{"formula": "wz-AlN:Mg,Si with 25% Mg and 25% Si as percentages of all cation sites", "case": "fully relaxed, single Al24Mg12Si12N48 SQS", "xc": "r2SCAN+rVV10", "remark": "not checked against measurements", "unit-cell dimension a [Å]": 3.124, "lattice constant c [Å]": 4.980}
{"formula": "wurtzite-type GaN", "case": "(0001)-oriented film, -1% biaxial strain", "xc": "DFT-LDA", "remark": "not checked against measurements", "unit-cell dimension a [Å]": 3.121, "lattice constant c [Å]": 5.166}
{"formula": "polar orthorhombic (Pca21) Hf0.5Zr0.5O2 with La on 6.25% of the cation sites, compensating vacancies on 1.56% of the O sites and uncompensated vacancies on 1.56% of the O sites", "case": "stress-free, one quasi-random Hf15Zr15La2O62 cell", "xc": "GGA-PBEsol", "remark": "not checked against measurements", "unit-cell dimension a [Å]": 5.265, "b [Å]": 5.053, "lattice constant c [Å]": 5.095}
{"formula": "Al/F co-substituted polar orthorhombic ZrO2, Al at 12.5% of the cation sublattice and F at 6.25% of the anion sublattice", "case": "fully relaxed, single Zr28Al4O60F4 SQS", "xc": "DFT-LDA", "remark": "not checked against measurements; the polar phase is strongly distorted; a more distorted form of the stress-free polar phase is lower", "unit-cell dimension a [Å]": 5.229, "b [Å]": 4.967, "lattice constant c [Å]": 5.019}
{"formula": "wz-Al0.75Sc0.25N:Mg,Hf with 4.17% Mg and 4.17% Hf as percentages of all cation sites", "case": "fully relaxed, single Al32Sc12Hf2Mg2N48 SQS", "xc": "DFT-LDA", "remark": "not checked against measurements", "unit-cell dimension a [Å]": 3.238, "lattice constant c [Å]": 4.938}
{"formula": "zinc blende GaN with Ca on 4.17% of the cation sites and Ta on 2.08% of the cation sites", "case": "stress-free, one quasi-random Ga45Ca2TaN48 cell", "xc": "DFT-LDA", "remark": "not checked against measurements", "unit-cell dimension a [Å]": 4.493}
{"formula": "wurtzite GaN with Zn on 33.3% of the cation sites and Ta on 16.7% of the cation sites", "case": "stress-free, one quasi-random Ga24Zn16Ta8N48 cell", "xc": "r²SCAN", "remark": "not checked against measurements", "unit-cell dimension a [Å]": 3.267, "lattice constant c [Å]": 5.224}
{"formula": "vacancy-compensated Gd-doped Pca2₁ HfO2, Gd on 6.25% of cation sites and vacancies on 1.56% of O sites", "case": "(001) film, -1% biaxial strain, one Hf30Gd2O63 SQS", "xc": "r²SCAN", "remark": "not checked against measurements", "unit-cell dimension a [Å]": 5.214, "b [Å]": 4.999, "lattice constant c [Å]": 5.125}
{"formula": "wz-AlN:Be,Ge with 16.7% Be and 16.7% Ge as percentages of all cation sites", "case": "fully relaxed, single Al32Be8Ge8N48 SQS", "xc": "r2SCAN+rVV10", "remark": "not checked against measurements", "unit-cell dimension a [Å]": 3.066, "lattice constant c [Å]": 4.935}
{"formula": "rs-Ga0.75Sc0.25N with 4.17 cation% Lu", "case": "fully relaxed, single Ga34Sc12Lu2N48 SQS", "xc": "GGA-PBEsol", "remark": "not checked against measurements", "unit-cell dimension a [Å]": 4.317}
{"formula": "ZrO2 (Pca2₁) doped with Ge at 6.25% of the cation sublattice", "case": "(001) film, -2% biaxial strain, one Zr30Ge2O64 SQS", "xc": "GGA-PBEsol", "remark": "not checked against measurements", "unit-cell dimension a [Å]": 5.173, "b [Å]": 4.932, "lattice constant c [Å]": 5.125}
{"formula": "perovskite BaTiO3", "case": "(001) film at +2% biaxial strain, space group Amm2, pseudocubic axes a ≤ b", "xc": "r2SCAN+rVV10", "remark": "not checked against measurements", "length of lattice vector a [Å]": 4.086, "lattice constant b [Å]": 4.086, "lattice parameter c [Å]": 3.923, "volume per formula unit [Å³]": 65.49, "mean bridging-anion bond angle between neighbouring octahedra [degrees]": 170.9}
{"formula": "layered hexagonal (held flat) GaN with In on 25% of the cation sites", "case": "stress-free, one quasi-random Ga36In12N48 cell", "xc": "r²SCAN", "remark": "not checked against measurements", "unit-cell dimension a [Å]": 3.403, "lattice constant c [Å]": 4.848}
{"formula": "wurtzite AlN with Mg on 8.33% of the cation sites and Hf on 8.33% of the cation sites", "case": "(0001) film at +2% biaxial strain, one quasi-random Al40Mg4Hf4N48 cell", "xc": "r2SCAN+rVV10", "remark": "not checked against measurements", "unit-cell dimension a [Å]": 3.234, "lattice constant c [Å]": 4.916}
{"formula": "wz-ZnO:Li,In with 4.17% Li and 4.17% In as percentages of all cation sites", "case": "fully relaxed, single Zn44Li2In2O48 SQS", "xc": "HSE", "remark": "not checked against measurements", "unit-cell dimension a [Å]": 3.260, "lattice constant c [Å]": 5.223}
{"formula": "rocksalt-structured AlN with 33.3% of its cation sites taken by Mg and 16.7% by V", "case": "fully relaxed, single Al24Mg16V8N48 SQS", "xc": "DFT-LDA", "remark": "not checked against measurements", "unit-cell dimension a [Å]": 4.115}